{"compound": "diamond cubic Si", "space_group": "Fd-3m", "system": "Au on Si's site next to interstitial Cr, charge -1, spin 2, about Cs symmetry, nucleus: Si with 4 Si at 2.32 to 2.42 Å and 1 Cr at 2.51 Å, 2.51 Å from the atom with the most spin", "method": "HSE06", "remark": "sensitive to the k-mesh; the isotropic part lacks core polarization", "principal ²⁹Si hyperfine value (smallest in size) [MHz]": 10.1, "principal ²⁹Si hyperfine value (middle in size) [MHz]": 10.2, "principal ²⁹Si hyperfine value (largest in size) [MHz]": 13.1}
{"compound": "4H-SiC", "space_group": "P63mc", "system": "C on Si's site next to N on C's site, 4H polytype, charge 0, spin 1/2, on the hexagonal site of C and the quasi-cubic site of Si, about Cs symmetry, nucleus: Si with 4 C at 1.88 to 1.91 Å, 2.66 Å from the atom with the most spin", "method": "HSE06", "remark": "the isotropic part lacks core polarization", "principal ²⁹Si hyperfine value (smallest in size) [MHz]": -53.8, "principal ²⁹Si hyperfine value (middle in size) [MHz]": -55.4, "principal ²⁹Si hyperfine value (largest in size) [MHz]": -66.2}